r2SCAN run on TaCo2Al (space group P4/mmm) finished: average DOS within approximately ±0.2 eV of the Fermi level = 0.646 states/eV per atom, average band velocity magnitude at EF = 4.038 10⁵ m/s
PBE run on WC-type NbN (space group P-6m2), (11-20) surface, 14.8 Å film finished: average DOS within approximately ±0.2 eV of the Fermi level = 0.357 states/eV per atom
PBEsol run on Pt2Mo-type MoNi2, (110) facet, 8.4 Å film finished: average DOS within approximately ±0.2 eV of the Fermi level = 0.775 states/eV per atom
LDA run on As1 Mo1 P1 (space group Cmc2_1, no. 36) finished: average DOS within approximately ±0.2 eV of the Fermi level = 0.181 states/eV per atom